Computed values

When BaPd2Al in No. 194 is calculated with PBEsol, the energy of formation is -0.69 eV/atom.

When HfPd2P2 in No. 164 is calculated with PBEsol, the energy of formation is -0.83 eV/atom.